Ti3Co2In3 (space group P-62m), on the lattice of Zr3Co2In3
functional: v2-sregTM
DOS near EF (about ±0.2 eV): 0.684 states/eV per atom

NaZn2GaO4 (space group I-42m), +2% biaxial strain in the (110) plane, other dimensions held
functional: CHGNet 0.3.0 (machine-learned potential)
strain energy Es: 6.595 meV atom⁻¹
mean biaxial stress (tension positive): 3.872 GPa